Simulation summary

Compound	System	Theory	Remark	Result
Ga2O3 in the amorphous state	Ga atom (neighbours O at 1.89, 1.94, 1.95 and 2.05 Å; H at 1.62 Å; nearest metal Ga at 2.73 Å; 1.62 Å from the defect) at interstitial H (charge -1; as H on metal; nearest metals Ga at 1.6 Å, Ga at 2.0 Å, Ga at 2.7 Å, Ga at 2.8 Å and Ga at 3.2 Å)	HSE06 on r²SCAN geometries	such values missed their lab check; a learned potential made the glass; usually not the lowest form at this charge	quadrupole coupling C_Q of ⁷¹Ga -24.4 MHz; field-gradient asymmetry η 0.15
isolated Ru adatom at the A step of stepped Ru(0001), the step having a square microfacet and Ta in every third edge site	-	RPBE	the same calculation in r2SCAN+rVV10 missed its lab check on metal adatoms; the added element's arrangement is assumed	adsorption energy at the step's foot, from the free atom (negative if bound) -5.755 eV
gaseous Zn(SiMe3)	name: (trimethylsilyl)zinc	ωB97M-V//ωB97X-D3(BJ)	-	Zn 4s share of the orbital emptied by vertical ionization 33 %; Si 3p share of the orbital emptied by vertical ionization 29 %; Si 3s share of the orbital emptied by vertical ionization 10 %; H 1s share of the orbital emptied by vertical ionization 5 %; share of the orbital emptied by vertical ionization that lies outside the free atoms' occupied shells 19 %; root-mean-square radius of the orbital emptied by vertical ionization 2.2 Å
non-crystalline In–Ga–Zn oxide with [In]:[Ga]:[Zn] = 1:3:6	O atom (bonded to 1 In, 1 Ga and 2 Zn; 3.04 Å from the defect) at interstitial H (charge -1; as H on metal; nearest metals Zn at 1.7 Å, Zn at 1.7 Å, Ga at 2.6 Å, Zn at 2.7 Å and Ga at 3.0 Å)	HSE06 on r²SCAN geometries	such values missed their lab check; a learned potential made the glass; usually not the lowest form at this charge	quadrupole coupling C_Q of ¹⁷O -1.35 MHz
SiF adsorbed on Ir(111)	periodic surface cell of 1.03 square nanometres	r²SCAN+rVV10//rev-vdW-DF2	-	mean formation energy per adsorbate (1.0 per nm², against HF(g), SiH4(g) and H2(g)) -3.64 eV; mean formation energy per adsorbate (3.9 per nm², against HF(g), SiH4(g) and H2(g)) -3.56 eV; mean formation energy per adsorbate (5.8 per nm², against HF(g), SiH4(g) and H2(g)) -3.48 eV; mean formation energy per adsorbate (7.8 per nm², against HF(g), SiH4(g) and H2(g)) -3.32 eV; mean formation energy per adsorbate (9.7 per nm², against HF(g), SiH4(g) and H2(g)) -3.12 eV; mean formation energy per adsorbate (10.7 per nm², against HF(g), SiH4(g) and H2(g)) -2.95 eV
polar orthorhombic (Pca21) HfO2 with Si on 6.25% of the cation sites, with the dopants filling adjacent cation planes in turn, normal to the polar phase's b axis	stress-free, Hf30Si2O64 cell, single domain, axis 1 the long one and 3 along the polarization as counted from fluorite	r²SCAN+rVV10	not checked against measurements; linear only in small strains	piezoelectric constant d33,f of a clamped film (along c) -5.61 pm/V
non-crystalline In–Ga–Zn oxide with [In]:[Ga]:[Zn] = 1:3:2	O atom (bonded to 2 Ga and 1 Zn; 2.78 Å from the defect) at an O vacancy holding one H (charge +1; as H on metal; the missing O was bonded to 2 Ga and 1 Zn; nearest metals Ga at 2.0 Å, Ga at 2.0 Å, Zn at 2.9 Å, Ga at 3.2 Å and Ga at 3.3 Å)	LAK on r²SCAN geometries	such values missed their lab check; a learned potential made the glass	quadrupole coupling C_Q of ¹⁷O 4.62 MHz
disordered RuO2 layer on Ru(0001), with 3.8 OH per nm² (a model of ruthenium's native oxide)	tricarbonyl(trimethylenemethane)ruthenium adsorbed on a full inhibitor layer of (dimethylamino)trimethylsilane (bound by SiMe3(NMe2) + H* → SiC3H9* + C2H7N; 2.5 per nm²), less one molecule per cell,, 1.57 nm² periodic slab model	r²SCAN+rVV10	one patch of a glass that a learned potential made	shortest distance from the molecule's Ru to the surface's O 2.19 Å; shortest distance from the molecule's C to the surface's Ru 2.08 Å; height of the precursor's Ru above the undisturbed layer's top heavy atom -0.4 Å; net Bader charge of the adsorbed molecule 0.54 e